DFT results

## fluorinated monoclinic HfO2(-111) surface (18.3 F/nm²), F atom (bonded to B; one of 2 alike) of intact adsorbed BF3, coverage = 0.76/nm2
r2SCAN ΔSCF on r2SCAN+rVV10 geometries results
remark: not checked against measurements; the surface is metastable, as it has a lower form; a bond of the surface opens
F 1s binding energy minus that of F bonded to B in gaseous BF3: -2.05 eV
ΔBE_initial(F 1s) vs. F bonded to B in BF3(g): -0.73 eV
final-state effect on the F 1s core-electron binding energy shift from F bonded to B in gaseous BF3: -1.32 eV

## bare In0.5Ga0.5As(110), F atom (bonded to 2 In of the surface) of reacted ClF3 (split into Cl (on As and In), F (on Ga), F (on In) and F (on Ga and In)), coverage 0.69 per nm²
PBEsol ΔSCF on r2SCAN+rVV10 geometries results
remark: not checked against measurements; the alloy is an ordered stand-in; other products may be lower
core-level F 1s binding-energy shift relative to F bonded to Cl in gaseous ClF3, a mean over 3 such atoms: -4.31 eV